Calculated properties

Within MACE-MPA-0 (machine-learned potential), ZnCdBe2S4 (space group P3m1) is found to have a ΔE_f of -0.8 eV per atom.

SrBaI2Cl2 (space group R3m) was studied in r²SCAN, where its ΔE_f equals -2.4 eV per atom.

PtIrSr2C2 (space group Pmmm) was studied in HSE, where its computed band gap E_g equals 0.0 eV.

Within HSE, RbGaC2O6 (space group R-3) (remark: doubtful) is found to have a hole conductivity effective mass (directional harmonic mean) of 4.522 m_e.